isolated Zr⁰–I⁰ atom pair, most stable electronic state found, plus sign indicates excess positive charge on the I side / scalar-relativistic r²SCAN / dipole moment at a separation of 0.35 Å: -2.52 D / dipole moment at a separation of 0.4 Å: -1.12 D / dipole moment at a separation of 0.45 Å: -2.28 D / dipole moment at a separation of 0.5 Å: -3.38 D / dipole moment at a separation of 0.6 Å: -3.77 D / dipole moment at a separation of 0.7 Å: 0.70 D
gaseous [B(tBu)3]2 / PBE0-D3(BJ) / dipole moment μ: 0.00 D / E_HOMO: -7.47 eV / calculated E_LUMO − E_HOMO: 6.70 eV / ZPVE: 1951.8 kJ/mol / S° at T = 298 K: 859 J/(mol K) / harmonic wavenumber of the strongest infrared band: 3036 cm-1
an isolated pair of neutral He and F atoms, lowest electronic state found, positive if the F end is positive / scalar-relativistic r²SCAN / dipole moment at a separation of 0.25 Å: 3.47 D / dipole moment at a separation of 0.3 Å: 3.37 D / dipole moment at a separation of 0.35 Å: 3.26 D / dipole moment at a separation of 0.4 Å: 3.16 D / dipole moment at a separation of 0.45 Å: 3.08 D / dipole moment at a separation of 0.5 Å: 3.00 D
gaseous W(CO)5, name: pentacarbonyltungsten / ωB97M-V without VV10//ωB97X-D3(BJ) / permanent dipole moment: 2.95 D